Task: estimate the ωB97M-V/SMD//B3LYP-D4 result for water attack facilitated by NH3(aq) on the SiN_x model cluster Si(NHSiH3)2(NH2)-NHSiH3 with rupture of the Si–N bond (3 added explicit waters, c(etchant) = 1 mol/L, along the associative path) (remark: this method missed its lab check; in ωB97M-V/SMD it lies below a neighboring minimum, so is no barrier from that side).
Answer: ΔG(isolated reactants → H-transfer TS4) at 25 °C 57.8 kJ mol⁻¹

Q: What does HSE06 on r2SCAN geometries give for a Zn atom (bonded to 4 O; 3.23 Å from the defect) at an O vacancy (charge 0; the missing O was bonded to 1 In, 1 Ga and 1 Zn; nearest metals Zn at 2.1 Å, In at 2.3 Å, Ga at 2.5 Å, Ga at 2.6 Å and Zn at 3.2 Å) in amorphous In-Ga-Zn oxide (In:Ga:Zn = 3:2:1) (remark: such values missed their lab check; a learned potential made the glass)?
A: The QCC C_Q for Zn-67 is 16.9 MHz.

Task: estimate the PBEsol on r2SCAN geometries result for a platinum substitutional on tantalum in tetragonal Ta4N5 (space group I4/m) (chemical-potential range limited by precipitation of the pure elements or by vacancies forming spontaneously, without other compounds as competing phases) (remark: not checked against measurements).
Answer: solution energy of Pt under Ta-rich conditions, relative to bulk Pt 5.80 eV and solution energy of Pt under N-rich conditions, relative to bulk Pt 2.96 eV

Q: What does DD-PBE0 give for F occupying the oxygen site in amorphous 3:1:1 In-Ga-Zn oxide (O site originally coordinated by Ga (2.00 Å) and three In (2.19, 2.32 and 2.34 Å)) (remark: a learned potential made the glass; not checked against measurements; one site in one model)?
A: The Fermi level, counted upwards from the conduction band minimum, at which the ion takes two electrons and parts into a neutral O vacancy and a distant ion (charge +1) is 1.10 eV.

Task: estimate the r2SCAN with HSE06 band edges result for a potassium substitutional on zirconium in baddeleyite (zirconia) (remark: a charge may not be stable; the host's gap may be too narrow; the carriers probably lie mostly on the host's atoms).
Answer: E(+/0) - E_VBM 1.25 eV and E_CBM - E(+/0) 3.96 eV

Q: What does r2SCAN+rVV10 give for a shorted metal-ferroelectric-metal structure of Pca2_1 Hf0.5Zr0.5O2(001) with O-terminated IrO2(100) as top and bottom electrodes (8 cation planes thick, ordered alloy, rutile IrO2 strained to fit the film, abrupt single-domain model, polarization counted from cubic fluorite, with 1 O removed for each outermost cation at its top interface, polarized toward the top interface) (remark: not checked against measurements)?
A: The average out-of-plane polar cation–anion displacement in the bulk is 0.29 Å.

Q: What does LAK with a full core hole on r2SCAN geometries give for an O atom (of a hydroxyl; neighbours In at 2.19 Å (which has 6 O), In at 2.23 Å (5 O), In at 2.23 Å (5 O); H at 0.986 Å; 0.99 Å from the defect) at interstitial H (charge +1; as a hydroxyl; nearest metals Zn at 2.3 Å, In at 2.6 Å, In at 2.7 Å, In at 2.7 Å and In at 2.8 Å) in amorphous In-Zn mixed oxide with a molar In-to-Zn ratio of 2:1 (spectrum broadened by 1 eV, photon energies calibrated using the experimental ZnO peak) (remark: such values missed their lab check; a learned potential made the glass; the structure isn't a minimum in HSE06)?
A: The O K-edge XANES onset energy at σ = 0.25 Mb is 533.51 eV, the O K-edge XAS centroid (528–548 eV) is 539.69 eV, the 1st peak energy in O K-XANES (of 4 peaks) is 535.1 eV, the energy of the 2nd of 4 peaks in the O K-edge XANES is 537.2 eV, the energy of the 3rd of 4 absorption maxima at the oxygen K edge is 539.4 eV and the O K-edge XAS peak position (4th of 4 peaks) is 547.2 eV.

Q: What does RPBE on rescaled r2SCAN geometries give for C trapped at a vacancy of Ti in CoTi (space group Pm-3m) (C next to 2 Co and 4 Ti, one Co atom moved from its own site to a site of Ti, including the vacancy's formation, C taken from CH4 with release of H2, removed Ti referred to the pure element) (remark: not checked against measurements; run without spin, though r2SCAN and PBEsol would make the crystal ferromagnetic; the whole cell distorts, so it may depend much on the cell's size; the whole cell distorts around the lone vacancy, so it may depend much on the cell's size; a site further from the vacancy may bind it more)?
A: The solution energy without ZPE correction is 1.96 eV and the energy of dissolution (r2SCAN ZPVE included) is 1.43 eV.

Task: estimate the r2SCAN with semicore states result for an O atom (bonded to 1 Ga and 2 Zn at 1.82 to 1.91 Å) (the lower in coupling of 2 such) in amorphous Ga-Zn mixed oxide with a molar Ga-to-Zn ratio of 2:1 (defect-free, melt-quenched sample 4) (remark: such values missed their lab check; a learned potential made the glass).
Answer: ¹⁷O C_Q 4.64 MHz

Q: What does HISS give for Y on Ge's site in α-quartz GeO2 (space group P3121) (net spin 1 μB at charge 0 and 0 μB at charge -1) (remark: the same atoms are lower as another defect)?
A: The ΔQ (0/-1) is 8.98 amu^½ Å and the largest atomic displacement between the 0 and -1 charge states is 0.79 Å.

Q: What does DFT-LDA give for Pca2₁ Hf0.5Zr0.5O2 with Y on 9.38% and V on 9.38% of the cation sites (zero external stress, single Hf13Zr13Y3V3O64 SQS cell, concerted ferroelectric switching via tetragonal geometry) (remark: not checked against measurements; the polar phase is strongly distorted)?
A: The ferroelectric switching barrier is 25.1 meV per formula unit, the reaction energy of polarization switching, E_final − E_initial, without dopant rearrangement is 10.1 meV per formula unit and the spontaneous polarization Ps (half the switched charge along c) is 45.1 μC cm⁻².

Q: What does DD-PBE0 on HSE06 geometries give for a nitrogen interstitial neighboring an yttrium substitutional on aluminum in wurtzite aluminum nitride (space group P63mc) (charge +2, spin 1/2, about C1 symmetry, nucleus: Al with 5 N at 1.86 to 2.14 Å and 2 Al at 2.61 to 2.62 Å, 1.88 Å from the atom with the most spin) (remark: the isotropic part lacks core polarization)?
A: The ²⁷Al isotropic hyperfine coupling constant is 3.19 MHz and the b(²⁷Al) = (A∥ − A_iso)/2 is 3.97 MHz.

Q: What does GGA-PBEsol give for the band of the bend of IrH bonded to 9 Ir and Si (one mode per cell) at the reacting site after the step SiH2Cl* → SiH2* + Cl* (earlier: SiH2Cl2 dissociates at its bond to Cl) on bare Ir(111) (1.0 nm² cell) (remark: not checked against measurements; one H had left the Si atom beforehand, which the equation doesn't show; the product may have lower forms)?
A: The out-of-plane IR intensity per cell is 0.0 km/mol.

Q: What does binary-encounter-Bethe (BEB) theory on G0W0 levels//ωB97X-D3(BJ) give for gaseous BeF2 (name: beryllium difluoride) (remark: not checked against measurements)?
A: The electron energy E_max at peak ionization cross section is 111 eV.

Q: What does PW6B95-D3(BJ)//ωB97X-D3(BJ) give for the encounter complex for gas-phase conversion of TiH3Cl and BH3 into TiH4 and BH2Cl by ligand exchange (singlet spin state) (remark: not checked against measurements)?
A: The relative enthalpy at 298 K (vs. separated reactants) is -250.6 kJ mol⁻¹.

Task: estimate the r2SCAN with semicore states result for a Zn atom (bonded to 4 O at 1.93 to 1.98 Å) in amorphous Ga-Zn mixed oxide with a molar Ga-to-Zn ratio of 1:2 (defect-free, melt-quenched sample 3) (remark: such values missed their lab check; a learned potential made the glass).
Answer: QCC C_Q for Zn-67 -15.9 MHz